First-principles data

monoclinic ordered Mg0.25Zn0.75O [Cm], 5 GPa | MACE-MPA-0 (machine-learned potential) | atomic volume: 11.9 Å^3/atom
Sc3InN4 [P21/m], -0.75% uniaxial strain along [100] | DFT (r2SCAN) | atomic volume: 11.7 Å^3/atom